Simulation summary

Compound	Case	Functional	Remark	Result
substitutional palladium impurity on a host site 2.3 Å below the stepped (10-15) face of ruthenium	-	BEEF-vdW on rescaled rev-vdW-DF2 geometries	the same calculation in rev-vdW-DF2 missed its lab check on pure metals	substitution energy of Pd for Ru relative to bulk Pd and bulk Ru 0.74 eV; ΔE_seg (this site minus the equivalent site at 3.9 Å depth) 0.19 eV
single cobalt solute atom on a substitutional site 2.1 Å below the (111) surface of copper	-	RPBE on rescaled rev-vdW-DF2 geometries	the same calculation in rev-vdW-DF2 missed its lab check on pure metals; its moment differs between functionals, so its structure may too; a lower magnetic state may have been missed	substitution energy E_sub (Co from FM bulk Co, Cu to bulk Cu) 0.64 eV
single substitutional H impurity in the surface plane of Pd(111)	H at the vacancy edge, cost of creating the vacancy included	r2SCAN+rVV10 on rescaled rev-vdW-DF2 geometries	the same calculation in rev-vdW-DF2 missed its lab check on pure metals	E_sub(H_Pd), references ½ H2 gas and solid Pd 0.44 eV; ΔE_seg (this site minus the equivalent site at 4.5 Å depth) -0.46 eV
single hydrogen solute atom on a substitutional site 1.2 Å below the (110) surface of rhodium	H at the vacancy edge, cost of creating the vacancy included	r2SCAN+rVV10 on rescaled rev-vdW-DF2 geometries	the same calculation in rev-vdW-DF2 missed its lab check on pure metals	E_sub(H_Rh), references ½ H2 gas and solid Rh 0.99 eV; ΔE_seg (this site minus the equivalent site at 5.2 Å depth) -0.56 eV
K substituted at the Ti position in non-crystalline Ti38B25N37	unweighted average over sites	PBEsol on r2SCAN geometries	not checked against measurements; a learned potential made the glass	substitution energy with bulk K and bulk Ti as reference states 4.16 eV
Re substituted at the Ru position in non-crystalline Ru70Ta30	unweighted average over sites	r²SCAN	not checked against measurements; a learned potential made the glass	substitution energy with bulk Re and bulk Ru as reference states 0.18 eV
Zr in place of one Si atom 5.1 Å below the Si/Ti-terminated Ti5Si3(0001) surface	-	BEEF-vdW on rescaled rev-vdW-DF2 geometries	the same calculation in rev-vdW-DF2 missed its lab check on pure metals	substitution energy of Zr for Si relative to bulk Zr and bulk Si 3.93 eV
Zr substituted at the Ni position in non-crystalline Ni50Zr50	unweighted average over sites	PBEsol on r2SCAN geometries	not checked against measurements; a learned potential made the glass; only 2 sites gave a value	substitution energy with bulk Zr and bulk Ni as reference states 1.71 eV
one Zn atom filling a single Ru vacancy in the uppermost plane of the Al/Ru-terminated RuAl (110) facet	-	rev-vdW-DF2	this method missed its lab check on pure metals	substitution energy of Zn for Ru relative to bulk Zn and bulk Ru -0.65 eV; ΔE_seg (this site minus the equivalent site at 4.2 Å depth) -1.21 eV
single Rh_Al defect 5.3 Å beneath the Al-terminated Al3Ta(110) surface	-	r2SCAN+rVV10 on rescaled rev-vdW-DF2 geometries	the same calculation in rev-vdW-DF2 missed its lab check on pure metals	substitution energy of Rh for Al relative to bulk Rh and bulk Al -0.04 eV
Ga substituted at the Ta position in non-crystalline Ta40W35Si25	unweighted average over sites	PBEsol on r2SCAN geometries	not checked against measurements; a learned potential made the glass; only 2 sites gave a value	substitution energy with bulk Ga and bulk Ta as reference states 0.85 eV
S in place of one Mo atom 0.1 Å below the Mo/Si-terminated tetragonal MoSi2(110) surface	S relaxes off the site	r2SCAN+rVV10 on rescaled rev-vdW-DF2 geometries	the same calculation in rev-vdW-DF2 missed its lab check on pure metals; metastable, as the impurity lies over 1 eV lower away from the site	E_sub (S from H2S(g) − H2(g), Mo to Mo(s)) 0.48 eV; ΔE_seg (this site minus the equivalent site at 4.6 Å depth) -4.98 eV
one zirconium atom incorporated on the silicon sublattice of CoSi at 0.6 Å below the Co/Si-terminated (100) face	-	rev-vdW-DF2	this method missed its lab check on pure metals; the clean slab may be magnetic	substitution energy of Zr for Si relative to bulk Zr and bulk Si 0.25 eV
Zn substituted at the Hf position in non-crystalline Hf41Si11N48	unweighted average over sites	PBEsol on r2SCAN geometries	not checked against measurements; a learned potential made the glass	substitution energy with bulk Zn and bulk Hf as reference states 3.11 eV
Zr in place of one Ti atom 3.1 Å below the Si/Ti-terminated TiSi(210) surface	axes b < c < a	BEEF-vdW on rescaled rev-vdW-DF2 geometries	the same calculation in rev-vdW-DF2 missed its lab check on pure metals	substitution energy of Zr for Ti relative to bulk Zr and bulk Ti -0.12 eV; ΔE_seg (this site minus the equivalent site at 5.1 Å depth) -0.10 eV
Ge on Ta's site in amorphous Ta50C25N25	mean over sites	r²SCAN	not checked against measurements; a learned potential made the glass	substitution energy with bulk Ge and bulk Ta as reference states 3.03 eV